Simulation summary

HSE06 gives As at a substitutional site adjacent to a F interstitial defect ($\mathrm{As_{Si}}$–$\mathrm{F_{i}}$) in diamond cubic Si (Fd$\bar{3}$m) (charge +1, spin 1/2, about Cs symmetry, nucleus: Si with 4 Si at 2.35 to 2.36 Å, 4.4 Å from the atom with the most spin) (remark: this charge is never the stable one; probably depends on the cell's size; the isotropic part lacks core polarization) a ²⁹Si A-tensor principal component of least magnitude of -22.0 MHz, a ²⁹Si hyperfine parameter A$_2$ (principal values ordered by magnitude) of -22.4 MHz and a silicon-29 hyperfine interaction along the principal axis of strongest coupling of -22.8 MHz.

rev-vdW-DF2 gives free-standing monolayer InSe (remark: such values missed their lab check) a VBM w.r.t. vacuum of -6.16 eV.